With HSE06 on r²SCAN geometries, we obtain for an O atom (bonded to 1 In, 2 Ga and 1 Zn; 2.90 Å from the defect) at an O vacancy holding one H (charge +1; as H on metal; the missing O was bonded to 2 Ga and 1 Zn; nearest metals Ga at 1.8 Å, Zn at 1.8 Å, Ga at 2.9 Å, Zn at 3.8 Å and Ga at 3.9 Å) in amorphous InGaZnO4 (remark: such values missed their lab check; a learned potential made the glass) an oxygen-17 quadrupolar coupling C_Q of 3.35 MHz.
Calculations on an O atom (bonded to 3 Ga; 3.52 Å from the defect) at an O vacancy holding one H (charge -1; as H on metal; the missing O was bonded to 2 Ga and 1 Zn; nearest metals Ga at 1.3 Å, Ga at 2.0 Å, Zn at 2.1 Å, Ga at 3.1 Å and Ga at 3.3 Å) in amorphous oxide of Ga and Zn in the atomic ratio 2:1 with r2SCAN (remark: such values missed their lab check; a learned potential made the glass; metals trap two of the electrons, and in HSE06 such forms are almost never as stable as charge +1) yield an oxygen-17 quadrupolar coupling C_Q of 5.35 MHz and a quadrupole asymmetry parameter η of 0.06.
With HSE06 on r²SCAN geometries, we obtain for an O atom (bonded to 2 Ga and 1 Zn; 3.84 Å from the defect) at an O vacancy holding two H (charge 0; as two H on metals; the missing O was bonded to 2 In and 1 Ga; nearest metals In at 1.8 Å, Ga at 1.8 Å, In at 2.3 Å, Ga at 3.1 Å and Ga at 3.2 Å) in amorphous phase of In-Ga-Zn-O with 1:3:2 cation stoichiometry (remark: such values missed their lab check; a learned potential made the glass) an oxygen-17 quadrupolar coupling C_Q of 5.60 MHz.
With r2SCAN, we obtain for an O atom (bonded to 1 In, 1 Ga and 1 Zn; to 2 In, 1 Ga and 1 Zn without the defect; 3.17 Å from the defect) at interstitial H (charge -1; as a hydroxyl; nearest metals Ga at 2.4 Å, Ga at 2.6 Å, Zn at 2.6 Å, In at 2.7 Å and In at 2.8 Å) in amorphous phase of In-Ga-Zn-O with 5:1:3 cation stoichiometry (remark: such values missed their lab check; a learned potential made the glass; it may ionize in a larger cell; metals trap two of the electrons, and in HSE06 such forms are almost never as stable as charge +1; includes a lasting rearrangement of the glass) an oxygen-17 quadrupolar coupling C_Q of 5.52 MHz and a quadrupole asymmetry parameter η of 0.55.
Calculations on an O atom (bonded to 2 In and 1 Ga at 1.86 to 2.17 Å) in amorphous oxide of In and Ga in the atomic ratio 1:2 (pristine structure from quench run 1) with r2SCAN (remark: such values missed their lab check; a learned potential made the glass) yield an oxygen-17 quadrupolar coupling C_Q of 4.88 MHz and a quadrupole asymmetry parameter η of 0.87.
Calculations on an O atom (bonded to 2 In and 2 Zn; 2.62 Å from the defect) at interstitial H (charge +1; as a hydroxyl; nearest metals In at 2.6 Å, Zn at 2.7 Å, In at 2.7 Å, Ga at 2.7 Å and In at 2.8 Å) in amorphous phase of In-Ga-Zn-O with 3:1:1 cation stoichiometry with LAK on r²SCAN geometries (remark: such values missed their lab check; a learned potential made the glass; the sign means little, as η is near 1) yield an oxygen-17 quadrupolar coupling C_Q of 2.83 MHz.
Calculations on an O atom (bonded to 2 Ga and 1 Zn; 3.77 Å from the defect) at an O vacancy (charge +2; the missing O was bonded to 1 Ga and 3 Zn; nearest metals Ga at 2.1 Å, Zn at 2.2 Å, Zn at 2.2 Å, Zn at 2.2 Å and Ga at 3.0 Å) in amorphous oxide of Ga and Zn in the atomic ratio 1:1 with r2SCAN (remark: such values missed their lab check; a learned potential made the glass; includes a lasting rearrangement of the glass; the sign means little, as η is near 1) yield an oxygen-17 quadrupolar coupling C_Q of 5.65 MHz and a quadrupole asymmetry parameter η of 0.92.
With r²SCAN with semicore states, we obtain for an O atom (bonded to 3 Ga at 1.85 to 1.98 Å) in amorphous oxide of Ga and Zn in the atomic ratio 5:1 (pristine structure from quench run 1) (remark: such values missed their lab check; a learned potential made the glass; the sign means little, as η is near 1) an oxygen-17 quadrupolar coupling C_Q of 4.26 MHz.
With HSE06 on r²SCAN geometries, we obtain for an O atom (bonded to 1 In and 3 Zn; 3.40 Å from the defect) at an O vacancy holding one H (charge -1; as H on metal; the missing O was bonded to 1 In and 3 Zn; nearest metals Zn at 1.5 Å, Zn at 1.7 Å, Zn at 1.8 Å, Zn at 2.6 Å and Zn at 2.9 Å) in amorphous oxide of In and Zn in the atomic ratio 1:3 (remark: such values missed their lab check; a learned potential made the glass; metals trap two of the electrons, and in HSE06 such forms are almost never as stable as charge +1) an oxygen-17 quadrupolar coupling C_Q of -2.68 MHz.
With HSE06 on r²SCAN geometries, we obtain for an O atom (bonded to 2 In and 1 Ga at 1.85 to 2.12 Å) in amorphous phase of In-Ga-Zn-O with 4:1:1 cation stoichiometry (pristine structure from quench run 1) (remark: such values missed their lab check; a learned potential made the glass) an oxygen-17 quadrupolar coupling C_Q of 4.08 MHz.
Calculations on an O atom (bonded to 3 Ga; 2.80 Å from the defect) at an O vacancy holding two H (charge +2; as one H on metal and a hydroxyl; the missing O was bonded to 3 Ga; nearest metals Ga at 1.8 Å, Ga at 1.9 Å, Ga at 2.4 Å, Ga at 3.1 Å and Ga at 3.5 Å) in Ga₂O₃ in the amorphous state with LAK on r²SCAN geometries (remark: such values missed their lab check; a learned potential made the glass) yield an oxygen-17 quadrupolar coupling C_Q of 4.51 MHz.
Calculations on an O atom (bonded to 3 In and 1 Ga at 1.93 to 2.57 Å) in amorphous In-Ga oxide (In:Ga = 1:1) (defect-free, quenched sample 2) with HSE06 on r²SCAN geometries (remark: such values missed their lab check; a learned potential made the glass) yield an oxygen-17 quadrupolar coupling C_Q of -2.86 MHz.